DFT (r2SCAN) predicts that a freestanding 0.77-nm-diameter nanowire oriented along the [110] direction of tetragonal tantalum phosphide (TaP) [#109] (14 atoms per unit cell, composition Ta7P7) (remark: this method missed its lab check on elements' work functions; partly reconstructed from the ideal cut) has a work function of 4.45 eV.
PBE0-D3(BJ)//ωB97X-D3(BJ) predicts that the gas-phase dissociative ionization e⁻ + TiCl2(NEtMe) → TiCl(NEtMe)⁺ + Cl + 2 e⁻ (remark: not checked against measurements) has a minimum energy thermochemically required for the reaction at 0 K of 11.12 eV.
DFT (r2SCAN) gives an O atom (bonded to 1 In, 1 Ga and 2 Zn; 3.22 Å from the defect) at interstitial H (charge -1; as H on metal; nearest metals Zn at 1.7 Å, Zn at 1.7 Å, Zn at 2.4 Å, Zn at 2.5 Å and Zn at 3.0 Å) in amorphous InGaZnO4 (cooled at 270 K/ps) (remark: not checked against measurements; a learned potential made the glass; usually not the lowest form at this charge; without the cell's charged background, about 0.2 eV higher per unit of positive charge; with the core hole its sign may differ) an initial-state O 1s core-level shift (CLS) from the mean O binding energy in the defect-free film of 0.32 eV and an initial-state ΔBE(O 1s) vs. the same atom without the defect of -0.04 eV.
hybrid DFT (HSE06) predicts that the Cu_{i} defect in tetragonal zirconia (remark: a lower state may be missing; this method missed its lab check on levels) has a zero-phonon line (ZPL) for electron capture at q = +2 of 3.35 eV, an E_rel (e⁻ capture at q = +2) of 1.55 eV, a mean phonon energy Eph for capture of an electron by the +2 charge state of 59 meV, a lower bound to the Huang-Rhys S factor for electron capture at a centre in charge state +2 of 26.3, a classical barrier height Eb for radiationless electron capture at defect charge +2 of 0.52 eV and an Eem (radiative e⁻ capture, initial charge +2) of 1.80 eV.
optB88-vdW//rev-vdW-DF2 gives the reaction Ir(CH2CHCH)(CO)3* → Ir(CO)3* + CH2CHCH* on Ir(111) (remark: this method puts whole depositions too far uphill) a reaction energy for separately adsorbed reactants and products of -0.56 eV.
rev-vdW-DF2 gives an ordered monolayer of the alkene C20H40 (Ge-H* + R-CH=CH2 → Ge-CH2CH2R*, R = octadecyl) on H-passivated Ge(100)-2×1 surface with H–Ge–Ge–H dimers (areal density 3.13 nm⁻², 1-molecule supercell) (remark: this kind of calculation missed its lab check; such tilts were far too large) a tail tilt angle θ from the surface normal of 58 °.
ωB97M-V//ωB97X-D3(BJ) gives the gas-phase dissociation TiCl4(SMe2)⁺ (in loosely held pieces) → TiCl3(SMe2) + Cl⁺ (remark: not checked against measurements) a dissociation energy D_0 of 7.28 eV.
PBEsol ΔSCF on r2SCAN+rVV10 geometries gives a Cl atom (in ClMoO2; bonded to Mo, and to Ti of the surface) of the adsorbed product of the step MoO2Cl2 → MoO2Cl* + Cl* on pristine (110) facet of rutile-type TiO2 (areal coverage of 0.87 per square nanometer) (remark: not checked against measurements; the product may have lower forms) a Cl 2p3/2 core-electron binding energy shift (ΔCEBE) relative to Cl bound to Mo in an isolated MoO2Cl2 molecule of -2.16 eV.